First-principles data

Within r2SCAN+rVV10//rev-vdW-DF2, Ru(C2H5)Cp(CO)2 adsorbed on Ru(10-15) precovered with 8.9 NH per nm² (lateral cell area: 1.69 nm²) (remark: the same calculation in rev-vdW-DF2 missed its lab check on clean surfaces; it binds differently on the clean surface) is found to have an adsorption energy relative to that on the clean surface (positive = destabilized) of 1.96 eV.
Within optB88-vdW//rev-vdW-DF2, MeCp adsorbed on Ir(111) precovered with 5.6 CO per nm² (1.61 nm² cell) (remark: the same calculation in rev-vdW-DF2 missed its lab check on clean surfaces; the clean surface's cell may differ in width) is found to have an adsorption energy relative to that on the clean surface (positive = destabilized) of 0.29 eV.
Within rev-vdW-DF2, RuCp2 adsorbed on Al-terminated RuAl(100) precovered with 14.9 Al per nm² (1.61 nm² cell) (remark: this method missed its lab check on clean surfaces; the layer is metastable; it binds differently on the clean surface) is found to have an adsorption energy relative to that on the clean surface (positive = destabilized) of -0.14 eV.
NH2NH adsorbed on the Mo(110) surface at an ethylbenzene precoverage of 1.7 nm⁻² (1.75 nm² cell, PhEt: ethylbenzene) was studied in RPBE//rev-vdW-DF2 (remark: the same calculation in rev-vdW-DF2 missed its lab check on clean surfaces; the search may have missed a lower arrangement of the layer; the clean surface's cell may differ in width), where its adsorption energy relative to that on the clean surface (positive = destabilized) equals 0.43 eV.
a chemisorbed H atom on cyclopentadienyl-modified Rh(111) (2.5 ligands/nm²) (lateral cell area: 1.57 nm²) was studied in RPBE//rev-vdW-DF2 (remark: the same calculation in rev-vdW-DF2 missed its lab check on clean surfaces; the clean surface's cell may differ in width), where its adsorption energy relative to that on the clean surface (positive = destabilized) equals 0.11 eV.
Within optB88-vdW//rev-vdW-DF2, C_ad on the Si-terminated CoSi2(111) slab already bearing 3.6 CO adsorbates per nm² (lateral cell area: 1.12 nm²) (remark: the same calculation in rev-vdW-DF2 missed its lab check on clean surfaces; the surface itself rearranges) is found to have an adsorption energy relative to that on the clean surface (positive = destabilized) of 0.72 eV.
Within rev-vdW-DF2, SiH2Cl2 adsorbed on Ni-terminated δ-Ni2Si(100) (axes b < a < c) precovered with 2.9 CH2CHCH2 per nm² (1.05 nm² cell) (remark: this method missed its lab check on clean surfaces; the layer rearranges into a higher form than its reference, and a lower one may exist; it may split as it lands) is found to have an adsorption energy relative to that on the clean surface (positive = destabilized) of 0.56 eV.
PF3 adsorbed on the mixed aluminum/nickel-terminated (110) face of NiAl already covered with 4.9 Al(CH3) species per square nanometer (lateral cell area: 1.64 nm²) was studied in rev-vdW-DF2 (remark: this method missed its lab check on clean surfaces; the clean surface's cell may differ in width), where its adsorption energy relative to that on the clean surface (positive = destabilized) equals -0.07 eV.
Within optB88-vdW//rev-vdW-DF2, SiH3 adsorbed on Si-terminated NiSi2(111) precovered with 3.3 (EtCp) per nm² (lateral cell area: 1.54 nm²) (remark: the same calculation in rev-vdW-DF2 missed its lab check on clean surfaces; the layer has a lower arrangement that the search missed; the search may have missed a lower arrangement of the layer; the clean surface's cell may differ in width) is found to have an adsorption energy relative to that on the clean surface (positive = destabilized) of 0.44 eV.
Ti(N(CH3)2)2Cl2 adsorbed on Si-terminated C54-TiSi2(111) precovered with 17.6 Si per nm² (lateral cell area: 1.36 nm²) was studied in RPBE//rev-vdW-DF2 (remark: the same calculation in rev-vdW-DF2 missed its lab check on clean surfaces; the surface itself rearranges; the layer rearranges into a lower form than its reference; the layer has a lower arrangement that the search missed; the search may have missed a lower arrangement of the layer; it binds differently on the clean surface), where its adsorption energy relative to that on the clean surface (positive = destabilized) equals 0.28 eV.
Within optB88-vdW//rev-vdW-DF2, Ni(acac)2 adsorbed on Ni/Si-terminated NiSi(111) precovered with 2.6 H per nm² (1.54 nm² cell, acac: acetylacetonate) (remark: the same calculation in rev-vdW-DF2 missed its lab check on clean surfaces; it binds differently on the clean surface) is found to have an adsorption energy relative to that on the clean surface (positive = destabilized) of 0.39 eV.
CO adsorbed on Co/Si-terminated CoSi(100) precovered with 3.8 CO per nm² (1.56 nm² cell) was studied in r2SCAN+rVV10//rev-vdW-DF2 (remark: the same calculation in rev-vdW-DF2 missed its lab check on clean surfaces; the slab's lower magnetic state isn't used; the clean surface's cell may differ in width), where its adsorption energy relative to that on the clean surface (positive = destabilized) equals 0.01 eV.
Within rev-vdW-DF2, adsorbed HCl on the aluminum-terminated (001) surface of θ-phase CuAl2 precovered by 13.7 oxygen atoms per square nanometer (lateral cell area: 1.46 nm²) (remark: this method missed its lab check on clean surfaces; the surface itself rearranges; the layer rearranges into a lower form than its reference; an adsorbed state may be short-lived; the layer has a lower arrangement that the search missed; may include a further rebuilding of the surface; it binds differently on the clean surface) is found to have an adsorption energy relative to that on the clean surface (positive = destabilized) of 0.32 eV.
SiCl3 adsorbed on the N-precovered (7.3 nm⁻²), Si-terminated (112) surface of tetragonal MoSi2 (lateral cell area: 1.24 nm²) was studied in RPBE//rev-vdW-DF2 (remark: the same calculation in rev-vdW-DF2 missed its lab check on clean surfaces; the surface itself rearranges; the layer rearranges into a lower form than its reference; an adsorbed state may be short-lived; may include a further rebuilding of the surface), where its adsorption energy relative to that on the clean surface (positive = destabilized) equals 0.66 eV.